[rev-vdW-DF2] subsurface interstitial N under the Co/Si-terminated CoSi(100) surface, the most weakly bound atom of an adsorbed layer of 10.3 N atoms/nm² (8 per cell), with the others left on the surface, most stable site 2.15 to 4.3 Å deep (remark: a whole plane shifted sideways, so it may depend on the slab's size; metastable, as a structure with a displaced host atom lies over 1 eV lower): z(N) − z(top atoms of clean surface) = -2.61 Å, N–Si nearest-neighbour distance = 1.79 Å, N–Co nearest-neighbour distance = 1.88 Å, r(N···N) to the closest other N in the layer = 3.36 Å, net Bader charge of N = -1.78 e